First-principles data

optB88-vdW gives Ge$_{2}$Pd$_{2}$Y [I4/mmm] (remark: doubtful: it includes the strain energy of another functional's geometry) a formation enthalpy of -0.74 eV/atom.
HSE06 predicts that Cd$_{2}$S$_{5}$TeZn$_{4}$ [P3] has a formation enthalpy of -0.81 eV/atom.
HSE06 gives Cd2HgSSe2 [P3m1] a formation enthalpy of -0.61 eV/atom.
r2SCAN gives Ag$_{2}$FeLa$_{5}$ [Pbam] (remark: doubtful: it includes the strain energy of another functional's geometry) a formation enthalpy of -0.02 eV/atom.
PBEsol gives O$_{4}$Ti$_{7}$Zr [P3m1] a formation enthalpy of -1.89 eV/atom.
r2SCAN gives CoGe$_{2}$Ni$_{3}$Si$_{2}$Y$_{2}$ [I2$_{1}$2$_{1}$2$_{1}$] a formation enthalpy of -0.77 eV/atom.
SevenNet-0 (machine-learned potential) predicts that Ag$_{3}$Gd$_{3}$Ge$_{2}$Si [P$\bar{6}$] has a formation enthalpy of -0.64 eV/atom.
HSE06 gives As$_{5}$Cu$_{8}$La$_{4}$P [C2] (remark: doubtful: it includes the strain energy of another functional's geometry) a formation enthalpy of -0.74 eV/atom.
PET-OMAD-S+D3(BJ) (machine-learned potential) gives Mo$_{3}$Se$_{10}$W$_{2}$ [Cm] a formation enthalpy of -0.65 eV/atom.
PET-OMat-S (machine-learned potential) gives InN$_{3}$ScY [Pmmn] a formation enthalpy of -1.13 eV/atom.
PET-OMAD-S (machine-learned potential) predicts that AuW$_{3}$ [Pm$\bar{3}$n] has a formation enthalpy of 0.31 eV/atom.
r2SCAN+SOC predicts that AgLaMgSi$_{2}$ [I$\bar{4}$m2] has a formation enthalpy of -0.51 eV/atom.
LDA predicts that Ti3Ga [Pm-3m] (remark: doubtful: it includes the strain energy of another functional's geometry) has a formation enthalpy of -0.36 eV/atom.
PBEsol predicts that IrZr$_{2}$ [I4/mcm] has a formation enthalpy of -0.66 eV/atom.
HSE06+D3(BJ) predicts that Hf$_{2}$Se$_{7}$TeTi$_{2}$ [Pm] (remark: doubtful: it includes the strain energy of another functional's geometry) has a formation enthalpy of -1.31 eV/atom.
LDA predicts that N$_{2}$Si [Pa$\bar{3}$] (remark: doubtful: it includes the strain energy of another functional's geometry) has a formation enthalpy of -0.98 eV/atom.
PBEsol predicts that Be$_{2}$MgN$_{2}$ [P$\bar{3}$m1] has a formation enthalpy of -1.14 eV/atom.
PBEsol predicts that NbO$_{10}$VW$_{2}$ [C2] has a formation enthalpy of -2.27 eV/atom.
r2SCAN predicts that F$_{6}$HgNaRb [P312] has a formation enthalpy of -1.88 eV/atom.
HSE06 predicts that Ca$_{4}$CuNi [Pmn2$_{1}$] (remark: doubtful: it includes the strain energy of another functional's geometry) has a formation enthalpy of -0.08 eV/atom.
r2SCAN gives AgIn$_{2}$Sc$_{3}$ [P$\bar{3}$m1] a formation enthalpy of -0.47 eV/atom.
TM predicts that a nanosheet of Ga$_{3}$S$_{2}$Se [Cm] (1L) (remark: doubtful: it includes the strain energy of another functional's geometry) has a formation enthalpy of -0.61 eV/atom.
BEEF-vdW predicts that Mo$_{4}$Nb$_{5}$W [P4/mmm] (remark: doubtful: it includes the strain energy of another functional's geometry) has a formation enthalpy of -0.11 eV/atom.
r2SCAN predicts that V7Fe6 [R-3m] (remark: doubtful) has a formation enthalpy of 0.00 eV/atom.
MACE-MPA-0 (machine-learned potential) gives CaGaIrO$_{6}$Sr [Cm] a formation enthalpy of -2.06 eV/atom.
PBEsol predicts that Co$_{2}$Ni$_{2}$Pd [R3m] has a formation enthalpy of 0.08 eV/atom.
OFR2 predicts that GaGe$_{2}$Ir [Cmcm] (remark: doubtful: it includes the strain energy of another functional's geometry) has a formation enthalpy of -0.21 eV/atom.
PET-MAD-S 1.6 (machine-learned potential) gives AuCu2Zn [I4/mmm] a formation enthalpy of -0.12 eV/atom.
r2SCAN predicts that Ag$_{2}$Ca$_{2}$LaTe$_{6}$Y [C2/m] has a formation enthalpy of -1.38 eV/atom.
r2SCAN gives vacancy-ordered double perovskite potassium hexachlorotitanate a formation enthalpy of -2.08 eV/atom. When it is measured, the formation enthalpy is -1747 kJ/mol.
PBEsol gives SrOs2O6 [P-31m] a formation enthalpy of -1.53 eV/atom.
HSE06 predicts that HgTe$_{2}$Zn [I$\bar{4}$2d] has a formation enthalpy of -0.45 eV/atom.